Computed values

[DFT (r2SCAN)] α-Si3N4 (P31c): mean atoms-in-molecules (AIM) charge on Si = 3.21 e, mean atoms-in-molecules (AIM) charge on N = -2.40 e
[DFT (r2SCAN)] Ni2FeTe2 (No. 11): mean atoms-in-molecules (AIM) charge on Ni = 0.02 e, mean atoms-in-molecules (AIM) charge on Fe = 0.46 e, mean atoms-in-molecules (AIM) charge on Te = -0.25 e
[r2SCAN+rVV10] C17H20Br2O (No. 4): mean atoms-in-molecules (AIM) charge on C = 0.05 e, mean atoms-in-molecules (AIM) charge on H = 0.03 e, mean atoms-in-molecules (AIM) charge on O = -1.19 e, mean atoms-in-molecules (AIM) charge on Br = -0.17 e
[DFT (r2SCAN)] CsCl-type LaCd (No. 221): mean atoms-in-molecules (AIM) charge on La = 1.14 e, mean atoms-in-molecules (AIM) charge on Cd = -1.14 e
[DFT (r2SCAN)] La2PtIn3 (No. 194): mean atoms-in-molecules (AIM) charge on La = 1.19 e, mean atoms-in-molecules (AIM) charge on Pt = -1.41 e, mean atoms-in-molecules (AIM) charge on In = -0.32 e
[r2SCAN+rVV10] ordered Cs0.5Rb0.5InI4 (No. 148): mean atoms-in-molecules (AIM) charge on Cs = 0.86 e, mean atoms-in-molecules (AIM) charge on Rb = 0.84 e, mean atoms-in-molecules (AIM) charge on In = 1.15 e, mean atoms-in-molecules (AIM) charge on I = -0.50 e
[r2SCAN+rVV10] C10H9BrRu (No. 11): mean atoms-in-molecules (AIM) charge on Ru = 0.65 e, mean atoms-in-molecules (AIM) charge on C = -0.14 e, mean atoms-in-molecules (AIM) charge on H = 0.09 e, mean atoms-in-molecules (AIM) charge on Br = -0.08 e
[r2SCAN+rVV10] Na4ScPa3Se8 (No. 166): mean atoms-in-molecules (AIM) charge on Na = 0.86 e, mean atoms-in-molecules (AIM) charge on Sc = 1.74 e, mean atoms-in-molecules (AIM) charge on Pa = 1.85 e, mean atoms-in-molecules (AIM) charge on Se = -1.34 e
[DFT (r2SCAN)] Y2Ni3PdAs4 (P-4m2): mean atoms-in-molecules (AIM) charge on Y = 1.78 e, mean atoms-in-molecules (AIM) charge on Ni = -0.19 e, mean atoms-in-molecules (AIM) charge on Pd = -0.51 e, mean atoms-in-molecules (AIM) charge on As = -0.62 e
[DFT (r2SCAN)] Th3In5 (No. 63): mean atoms-in-molecules (AIM) charge on Th = 1.39 e, mean atoms-in-molecules (AIM) charge on In = -0.83 e
[r2SCAN+rVV10] C8H7Co2O6P (No. 9): mean atoms-in-molecules (AIM) charge on Co = 1.42 e, mean atoms-in-molecules (AIM) charge on H = 0.14 e, mean atoms-in-molecules (AIM) charge on C = 0.11 e, mean atoms-in-molecules (AIM) charge on P = 3.64 e, mean atoms-in-molecules (AIM) charge on O = -1.38 e
[DFT (r2SCAN)] Sc2AgAl (No. 123): mean atoms-in-molecules (AIM) charge on Sc = 1.43 e, mean atoms-in-molecules (AIM) charge on Ag = -1.44 e, mean atoms-in-molecules (AIM) charge on Al = -1.42 e
[r2SCAN+rVV10] Tl2CN2 (thallium cyanamide) (No. 2): mean atoms-in-molecules (AIM) charge on Tl = 0.64 e, mean atoms-in-molecules (AIM) charge on C = 1.69 e, mean atoms-in-molecules (AIM) charge on N = -1.48 e
[DFT (r2SCAN)] Ba3Ag11 (No. 71): mean atoms-in-molecules (AIM) charge on Ba = 1.27 e, mean atoms-in-molecules (AIM) charge on Ag = -0.35 e
[r2SCAN+rVV10] C15H10F2O (P-1): mean atoms-in-molecules (AIM) charge on C = 0.12 e, mean atoms-in-molecules (AIM) charge on H = 0.08 e, mean atoms-in-molecules (AIM) charge on O = -1.19 e, mean atoms-in-molecules (AIM) charge on F = -0.70 e
[DFT (r2SCAN)] HfAu3 (No. 59): mean atoms-in-molecules (AIM) charge on Hf = 1.96 e, mean atoms-in-molecules (AIM) charge on Au = -0.65 e
[DFT (r2SCAN)] CePdP (P63/mmc): mean atoms-in-molecules (AIM) charge on Ce = 1.64 e, mean atoms-in-molecules (AIM) charge on Pd = -0.59 e, mean atoms-in-molecules (AIM) charge on P = -1.05 e
[DFT (r2SCAN)] Ti3InH (No. 221): mean atoms-in-molecules (AIM) charge on Ti = 0.81 e, mean atoms-in-molecules (AIM) charge on In = -1.57 e, mean atoms-in-molecules (AIM) charge on H = -0.88 e
[DFT (r2SCAN)] AgCrSnS3 (Cmcm): mean atoms-in-molecules (AIM) charge on Ag = 0.27 e, mean atoms-in-molecules (AIM) charge on Cr = 1.42 e, mean atoms-in-molecules (AIM) charge on Sn = 1.10 e, mean atoms-in-molecules (AIM) charge on S = -0.93 e
[r2SCAN+rVV10] GeVTe4 (Cmc21): mean atoms-in-molecules (AIM) charge on Ge = 0.24 e, mean atoms-in-molecules (AIM) charge on V = 1.16 e, mean atoms-in-molecules (AIM) charge on Te = -0.35 e
[r2SCAN+U] FeGaSbO6 (No. 15): mean atoms-in-molecules (AIM) charge on Fe = 2.01 e, mean atoms-in-molecules (AIM) charge on Ga = 2.01 e, mean atoms-in-molecules (AIM) charge on Sb = 3.05 e, mean atoms-in-molecules (AIM) charge on O = -1.18 e
[DFT (r2SCAN)] Rb2KCdF5 (No. 71): mean atoms-in-molecules (AIM) charge on Rb = 0.89 e, mean atoms-in-molecules (AIM) charge on K = 0.92 e, mean atoms-in-molecules (AIM) charge on Cd = 1.46 e, mean atoms-in-molecules (AIM) charge on F = -0.83 e
[DFT (r2SCAN)] ordered BaIn0.5Al3.5 (No. 115): mean atoms-in-molecules (AIM) charge on Ba = 1.17 e, mean atoms-in-molecules (AIM) charge on In = -0.81 e, mean atoms-in-molecules (AIM) charge on Al = -0.22 e
[r2SCAN+U] NiMn3Sn2(PO4)6 (No. 1): mean atoms-in-molecules (AIM) charge on Ni = 1.46 e, mean atoms-in-molecules (AIM) charge on Mn = 1.84 e, mean atoms-in-molecules (AIM) charge on Sn = 2.67 e, mean atoms-in-molecules (AIM) charge on P = 3.89 e, mean atoms-in-molecules (AIM) charge on O = -1.49 e
[r2SCAN+rVV10] Sn2Se3S (Pmn21): mean atoms-in-molecules (AIM) charge on Sn = 1.45 e, mean atoms-in-molecules (AIM) charge on Se = -0.68 e, mean atoms-in-molecules (AIM) charge on S = -0.85 e
[DFT (r2SCAN)] Mg2ZnInGa (No. 11): mean atoms-in-molecules (AIM) charge on Mg = 1.50 e, mean atoms-in-molecules (AIM) charge on Zn = -0.99 e, mean atoms-in-molecules (AIM) charge on In = -1.05 e, mean atoms-in-molecules (AIM) charge on Ga = -0.95 e
[DFT (r2SCAN)] YRuCuGe2 (No. 119): mean atoms-in-molecules (AIM) charge on Y = 1.73 e, mean atoms-in-molecules (AIM) charge on Ru = -0.65 e, mean atoms-in-molecules (AIM) charge on Cu = -0.09 e, mean atoms-in-molecules (AIM) charge on Ge = -0.49 e
[r2SCAN+rVV10] Na3Th2PaTe6 (No. 12): mean atoms-in-molecules (AIM) charge on Na = 0.85 e, mean atoms-in-molecules (AIM) charge on Th = 1.83 e, mean atoms-in-molecules (AIM) charge on Pa = 1.61 e, mean atoms-in-molecules (AIM) charge on Te = -1.31 e
[DFT (r2SCAN)] SrMgAl (No. 62): mean atoms-in-molecules (AIM) charge on Sr = 1.28 e, mean atoms-in-molecules (AIM) charge on Mg = 1.13 e, mean atoms-in-molecules (AIM) charge on Al = -2.41 e
[DFT (r2SCAN)] HfRh2Ag (No. 123): mean atoms-in-molecules (AIM) charge on Hf = 1.76 e, mean atoms-in-molecules (AIM) charge on Rh = -0.74 e, mean atoms-in-molecules (AIM) charge on Ag = -0.29 e
[DFT (r2SCAN)] Mg2Pd4Ga3 (No. 12): mean atoms-in-molecules (AIM) charge on Mg = 1.61 e, mean atoms-in-molecules (AIM) charge on Pd = -0.99 e, mean atoms-in-molecules (AIM) charge on Ga = 0.24 e
[r2SCAN+rVV10] Cs3Sc3TiS8 (No. 166): mean atoms-in-molecules (AIM) charge on Cs = 0.80 e, mean atoms-in-molecules (AIM) charge on Sc = 1.88 e, mean atoms-in-molecules (AIM) charge on Ti = 1.92 e, mean atoms-in-molecules (AIM) charge on S = -1.25 e